[HSE06 hybrid DFT] Heusler GaCo2Ta, -3.6% equibiaxial strain in (001), other strain components zero: minimum optical phonon frequency ω_min at the Γ point (imaginary modes negative) = 195.5 cm⁻¹
[MACE-MPA-0 (machine-learned potential)] LuSbTe (space group I4/mmm): minimum optical phonon frequency ω_min at the Γ point (imaginary modes negative) = 29.73 cm⁻¹
[GGA-PBEsol] orthorhombic Al4InNAs4 (space group Imm2): minimum optical phonon frequency ω_min at the Γ point (imaginary modes negative) = 44.02 cm⁻¹
[GGA-PBEsol] trigonal Rh9Ta2Zr (space group P-3m1), ε = +2% along [11-20], all other strain components zero: minimum optical phonon frequency ω_min at the Γ point (imaginary modes negative) = 93.20 cm⁻¹
[r²SCAN+rVV10] rhombohedral Sn2Ge3SeTe4 (space group R3m), -2.4% equibiaxial strain in (11-20), other strain components zero: minimum optical phonon frequency ω_min at the Γ point (imaginary modes negative) = 36.37 cm⁻¹
[r2SCAN meta-GGA] rhombohedral AlGa7As7Sb (space group R3m): minimum optical phonon frequency ω_min at the Γ point (imaginary modes negative) = 30.36 cm⁻¹, average lattice thermal conductivity at room temperature = 24.53 W/mK, phonon thermal conductivity perpendicular to the c-axis at room temperature = 28.89 W/mK, κL,c(300 K) = 15.82 W/mK, average κL at room temperature (isotopically pure) = 25.03 W/mK
[GFN1-xTB (tight binding)] WC-type zirconium monosulfide (space group P-6m2), under biaxial strain of +1% in the (10-10) plane: minimum optical phonon frequency ω_min at the Γ point (imaginary modes negative) = 164.8 cm⁻¹
[r2SCAN meta-GGA] AgCuSc2S4 (space group I-42m): minimum optical phonon frequency ω_min at the Γ point (imaginary modes negative) = 34.22 cm⁻¹
[r²SCAN+D3(BJ)] 2H-tungsten disulfide (space group P63/mmc), applied [0001]–[1-100] shear of +4.5%: minimum optical phonon frequency ω_min at the Γ point (imaginary modes negative) = 21.02 cm⁻¹
[HISS] La2AlCd (space group P4/mmm): minimum optical phonon frequency ω_min at the Γ point (imaginary modes negative) = 80.91 cm⁻¹
[HSE06 hybrid DFT] orthorhombic W4TaMo (space group Cmmm): minimum optical phonon frequency ω_min at the Γ point (imaginary modes negative) = 153.2 cm⁻¹
[HISS] ZrRu3Si2 (space group P6/mmm): minimum optical phonon frequency ω_min at the Γ point (imaginary modes negative) = 40.02 cm⁻¹
[PET-OMat-S (machine-learned potential)] tetragonal AgLa3 (space group P4/mmm): minimum optical phonon frequency ω_min at the Γ point (imaginary modes negative) = 45.84 cm⁻¹
[r2SCAN meta-GGA] tetragonal Au4Nb (space group I4/m), -2.4% [001] uniaxial strain: minimum optical phonon frequency ω_min at the Γ point (imaginary modes negative) = 74.50 cm⁻¹
[r²SCAN+rVV10] TiSTe (space group P-3m1), -1.5% biaxial strain in the (0001) plane: minimum optical phonon frequency ω_min at the Γ point (imaginary modes negative) = 32.93 cm⁻¹
[GGA-PBEsol] InGaNAs (space group R3m): minimum optical phonon frequency ω_min at the Γ point (imaginary modes negative) = 31.86 cm⁻¹